First-principles data

When intermetallic YHfPt₄Zn₂ (P6̄m2, No. 187) is calculated with r2SCAN, the theoretical density is 13.80 g/cm^3, the avg. NN distance rNN is 2.665 Å, the unit-cell parameter a is 4.306 Å, the length of lattice vector c is 8.828 Å and the ⟨dNN⟩ (Zn site, 6-fold coordination) is 2.602 Å. When KHSe (Ama2, No. 40) is calculated with PBEsol, the theoretical density is 1.941 g/cm^3, the avg. NN distance rNN is 2.077 Å, the unit-cell parameter a is 8.794 Å, the cell length b is 6.973 Å, the length of lattice vector c is 6.644 Å and the ⟨dNN⟩ (K site, 4-fold coordination) is 3.261 Å. When stannite Cu2HgSnSe4 (I-42m) is calculated with r2SCAN, the theoretical density is 6.411 g/cm^3, the avg. NN distance rNN is 2.473 Å, the unit-cell parameter a is 5.864 Å, the length of lattice vector c is 11.48 Å and the average distance from Se to its 4 nearest neighbors is 2.527 Å. When it is measured, the density is 6.45 g/cm³ (tetragonal, experimental density) and a = 5.829, c = 11.418 Å (tetragonal, XRD). We ran r2SCAN on MgZnO2 (P3m1) (3 + 3 superlattice) and found that its theoretical density is 4.271 g/cm^3, its avg. NN distance rNN is 1.971 Å, its unit-cell parameter a is 3.259 Å, its length of lattice vector c is 15.43 Å, its average distance from Zn to its 4 nearest neighbors is 1.980 Å and its average distance from Mg to its 4 nearest neighbors is 1.969 Å. We ran r2SCAN on calcium lead tin telluride (CaPbSn₂Te₄) (P2/m, No. 10) and found that its theoretical density is 6.201 g/cm^3, its avg. NN distance rNN is 3.199 Å, its unit-cell parameter a is 7.881 Å, its cell length b is 4.542 Å, its length of lattice vector c is 7.891 Å and its cell angle beta (conventional cell) is 109.4 °. We ran r2SCAN on ordered CsSnBr₀.₂₅Cl₂.₇₅ (Pm, No. 6) and found that its theoretical density is 3.722 g/cm^3, its avg. NN distance rNN is 2.849 Å, its unit-cell parameter a is 9.116 Å, its cell length b is 4.320 Å, its length of lattice vector c is 16.72 Å and its cell angle beta (conventional cell) is 90.31 °. We ran PBEsol on Cs4Ag2TaNbSe8 (F222) and found that its theoretical density is 5.035 g/cm^3, its avg. NN distance rNN is 2.738 Å, its unit-cell parameter a is 6.025 Å, its cell length b is 14.45 Å, its length of lattice vector c is 25.04 Å and its average distance from Nb to its 4 nearest neighbors is 2.417 Å. We ran PBEsol on lanthanum zinc oxide (La₄Zn₂O) (I4/mmm, No. 139) and found that its theoretical density is 6.459 g/cm^3, its avg. NN distance rNN is 2.643 Å, its unit-cell parameter a is 4.980 Å, its length of lattice vector c is 14.56 Å and its ⟨dNN⟩ (Zn site, 5-fold coordination) is 3.023 Å. We ran PBEsol on intermetallic SrCuGa₂Sn (Imm2, No. 44) and found that its theoretical density is 6.465 g/cm^3, its avg. NN distance rNN is 2.639 Å, its unit-cell parameter a is 4.355 Å, its cell length b is 4.415 Å, its length of lattice vector c is 10.94 Å and its ⟨dNN⟩ (Cu site, 5-fold coordination) is 2.534 Å. We ran r2SCAN on vanadium rhodium silicide (V₂RhSi₂) (P4/mbm, No. 127) and found that its theoretical density is 6.603 g/cm^3, its avg. NN distance rNN is 2.392 Å, its unit-cell parameter a is 6.131 Å, its length of lattice vector c is 3.492 Å and its ⟨dNN⟩ (V site, 15-fold coordination) is 2.828 Å. When calcium copper carbide (CaCuC₂) (Amm2, No. 38) is calculated with r2SCAN, the theoretical density is 4.054 g/cm^3, the avg. NN distance rNN is 1.821 Å, the unit-cell parameter a is 3.735 Å, the cell length b is 4.590 Å, the length of lattice vector c is 6.098 Å and the ⟨dNN⟩ (Cu site, 4-fold coordination) is 2.018 Å. We ran r2SCAN on intermetallic Fe₂Ni₂In (R3̄m, No. 166) and found that its theoretical density is 8.785 g/cm^3, its avg. NN distance rNN is 2.478 Å, its unit-cell parameter a is 4.116 Å, its length of lattice vector c is 13.29 Å and its ⟨dNN⟩ (In site, 8-fold coordination) is 2.614 Å. When Ru4RhAl5 (P4/mmm) is calculated with r2SCAN, the theoretical density is 8.052 g/cm^3, the avg. NN distance rNN is 2.574 Å, the unit-cell parameter a is 2.981 Å, the length of lattice vector c is 14.90 Å and the ⟨dNN⟩ (Rh site, 8-fold coordination) is 2.603 Å. When scandium titanium niobium oxide (Sc₂TiNbO₇) (Cm, No. 8) is calculated with r2SCAN, the theoretical density is 3.843 g/cm^3, the avg. NN distance rNN is 1.919 Å, the unit-cell parameter a is 6.303 Å, the cell length b is 8.967 Å, the length of lattice vector c is 5.323 Å and the cell angle beta (conventional cell) is 100.1 °. When ordered GeS₀.₂₅Te₀.₇₅ (C2/m, No. 12) is calculated with r2SCAN, the theoretical density is 5.904 g/cm^3, the avg. NN distance rNN is 2.858 Å, the unit-cell parameter a is 13.68 Å, the cell length b is 4.131 Å, the length of lattice vector c is 7.121 Å and the cell angle beta (conventional cell) is 99.72 °. We ran PBEsol on YOF (P4/nmm) and found that its theoretical density is 5.995 g/cm^3, its avg. NN distance rNN is 2.268 Å, its unit-cell parameter a is 3.378 Å, its length of lattice vector c is 6.015 Å and its ⟨dNN⟩ (Y site, 9-fold coordination) is 2.376 Å. In the lab, YOF (rhombohedral, R-3m) shows a density of 5.23 g/cm³ (powder, X-ray density, X-ray diffraction). We ran r2SCAN on ZrNbVN3 (P6322) and found that its theoretical density is 7.051 g/cm^3, its avg. NN distance rNN is 2.199 Å, its unit-cell parameter a is 5.208 Å, its length of lattice vector c is 5.557 Å and its ⟨dNN⟩ (V site, 6-fold coordination) is 2.174 Å. When ordered Ba₁.₅Ca₁.₅SrTa₂O₉ (P6̄, No. 174) is calculated with r2SCAN, the theoretical density is 6.064 g/cm^3, the avg. NN distance rNN is 2.097 Å, the unit-cell parameter a is 5.875 Å, the length of lattice vector c is 15.75 Å, the average distance from Ba to its 6 nearest neighbors is 2.750 Å and the average distance from Ca to its 6 nearest neighbors is 2.511 Å. When HfVTi2N4 (Pmm2) is calculated with r2SCAN, the theoretical density is 8.057 g/cm^3, the avg. NN distance rNN is 2.121 Å, the unit-cell parameter a is 2.953 Å, the cell length b is 5.220 Å, the length of lattice vector c is 5.097 Å and the ⟨dNN⟩ (V site, 6-fold coordination) is 2.132 Å. When Cu2B2STe2Se (C2) is calculated with r2SCAN, the theoretical density is 5.807 g/cm^3, the avg. NN distance rNN is 2.143 Å, the unit-cell parameter a is 11.21 Å, the cell length b is 5.599 Å, the length of lattice vector c is 5.279 Å and the cell angle beta (conventional cell) is 117.3 °. When indium aluminum antimonide (In₂AlSb₃) (C222₁, No. 20) is calculated with r2SCAN, the theoretical density is 5.197 g/cm^3, the avg. NN distance rNN is 2.733 Å, the unit-cell parameter a is 6.428 Å, the cell length b is 19.25 Å, the length of lattice vector c is 6.423 Å and the ⟨dNN⟩ (Sb site, 4-fold coordination) is 2.783 Å. When BaBiAsO₆ (P312, No. 149) is calculated with r2SCAN, the theoretical density is 6.156 g/cm^3, the avg. NN distance rNN is 1.978 Å, the unit-cell parameter a is 5.277 Å, the length of lattice vector c is 5.785 Å and the ⟨dNN⟩ (Ba site, 6-fold coordination) is 2.706 Å. When intermetallic YbNi₄Au (F4̄3m, No. 216) is calculated with PBEsol, the theoretical density is 12.56 g/cm^3 and the avg. NN distance rNN is 2.550 Å. We ran r2SCAN on intermetallic TaCu₂ (P6/mmm, No. 191) and found that its theoretical density is 12.62 g/cm^3, its avg. NN distance rNN is 2.500 Å, its unit-cell parameter a is 4.237 Å, its length of lattice vector c is 2.607 Å and its ⟨dNN⟩ (Ta site, 14-fold coordination) is 2.748 Å. When intermetallic Y₄RuZn₃ (P4/mmm, No. 123) is calculated with r2SCAN, the theoretical density is 6.202 g/cm^3, the avg. NN distance rNN is 3.026 Å, the unit-cell parameter a is 3.513 Å, the length of lattice vector c is 14.17 Å and the ⟨dNN⟩ (Zn site, 8-fold coordination) is 3.079 Å. When AlPS₂TeSe (P1, No. 1) (superlattice period 2 + 2) is calculated with r2SCAN, the theoretical density is 3.373 g/cm^3, the avg. NN distance rNN is 2.194 Å, the unit-cell parameter a is 5.907 Å, the cell length b is 5.951 Å, the length of lattice vector c is 9.223 Å and the average distance from Se to its 2 nearest neighbors is 2.326 Å. We ran rVV10 on Ge2S3Te (P3m1) and found that its theoretical density is 4.485 g/cm^3, its avg. NN distance rNN is 2.578 Å, its unit-cell parameter a is 3.517 Å, its length of lattice vector c is 12.76 Å and its ⟨dNN⟩ (Ge site, 6-fold coordination) is 2.642 Å. We ran r2SCAN on GeSn (Pmma) and found that its theoretical density is 5.508 g/cm^3, its avg. NN distance rNN is 2.599 Å, its unit-cell parameter a is 4.311 Å, its cell length b is 4.337 Å, its length of lattice vector c is 6.171 Å and its ⟨dNN⟩ (Ge site, 4-fold coordination) is 2.599 Å. When intermetallic Ta₂TiAl₉ (Fmmm, No. 69) is calculated with r2SCAN, the theoretical density is 5.771 g/cm^3, the avg. NN distance rNN is 2.699 Å, the unit-cell parameter a is 5.416 Å, the cell length b is 8.539 Å, the length of lattice vector c is 16.24 Å and the ⟨dNN⟩ (Ti site, 12-fold coordination) is 2.809 Å. When TiCuRhGa (F-43m) is calculated with r2SCAN, the theoretical density is 8.549 g/cm^3, the avg. NN distance rNN is 2.617 Å, the unit-cell parameter a is 6.043 Å and the ⟨dNN⟩ (Cu site, 12-fold coordination) is 2.752 Å. When barium zinc copper oxide (Ba₄ZnCuO₆) (C2/m, No. 12) is calculated with r2SCAN, the theoretical density is 6.172 g/cm^3, the unit-cell parameter a is 5.646 Å, the cell length b is 13.16 Å, the length of lattice vector c is 5.644 Å, the cell angle beta (conventional cell) is 96.81 ° and the ⟨dNN⟩ (Zn site, 4-fold coordination) is 2.064 Å. We ran r2SCAN on HfSi₂GeSe₈ (Cmm2, No. 35) and found that its theoretical density is 5.628 g/cm^3, its avg. NN distance rNN is 2.464 Å, its unit-cell parameter a is 8.514 Å, its cell length b is 8.612 Å and its length of lattice vector c is 7.557 Å.